{"compound": "the reaction SiH4* + I* → SiH3* + HI* on Si-terminated Mo5Si3(110)", "method": "rev-vdW-DF2", "remark": "the barrier may be too low, as DFT didn't follow the whole path; a much lower path may exist", "breaking Si-H bond distance at the TS [Å]": 2.04, "d(H–I) at the transition state for the incipient bond [Å]": 1.80, "imaginary frequency of the transition state (magnitude, rigid slab) [cm-1]": 274, "net QTAIM charge on the adsorbate in the transition state [e]": -0.09, "ZPVE correction to the forward barrier height [eV]": -0.11}
{"compound": "SiH2Cl2(ad) → SiHCl2(ad) + H(ad) on Ni-terminated δ-Ni2Si(100) (axis lengths b < a < c) with Ni precoverage 22.9 nm⁻²", "system": "in-plane cell area 1.05 nm²", "method": "rev-vdW-DF2", "remark": "the saddle is mainly another motion than the bond's breaking", "breaking Si-H bond distance at the TS [Å]": 1.51, "imaginary frequency of the transition state (magnitude, rigid slab) [cm-1]": 42, "net QTAIM charge on the adsorbate in the transition state [e]": -0.01, "ZPVE correction to the forward barrier height [eV]": -0.03}
{"compound": "elementary step SiH4* → SiH3* + H* on the Si termination of Mo3Si(110) at 17.7 nm⁻² F precoverage", "system": "in-plane cell area 1.35 nm²", "method": "rev-vdW-DF2", "remark": "the barrier may be too high, as the path starts above the reactants' lowest state; the surface itself rearranges; the layer rearranges into a higher form than its reference, and a lower one may exist", "breaking Si-H bond distance at the TS [Å]": 2.57, "imaginary frequency of the transition state (magnitude, rigid slab) [cm-1]": 422, "net QTAIM charge on the adsorbate in the transition state [e]": -0.13, "ZPVE correction to the forward barrier height [eV]": 0.03}
{"compound": "Si2H6* → SiH3SiH2* + H* over Si-terminated tetragonal MoSi2(112) in the presence of 4.0 PF3 per nm²", "system": "in-plane cell area 1.24 nm²", "method": "rev-vdW-DF2", "remark": "the layer has a lower arrangement that the search missed; the surface itself rearranges; counts from the reactant's rearranged layer; the top may be too high, as its layer is in a higher form than the reactant's; the search may have missed a lower arrangement of the layer", "breaking Si-H bond distance at the TS [Å]": 1.66, "imaginary frequency of the transition state (magnitude, rigid slab) [cm-1]": 137, "net QTAIM charge on the adsorbate in the transition state [e]": -0.12, "ZPVE correction to the forward barrier height [eV]": -0.04}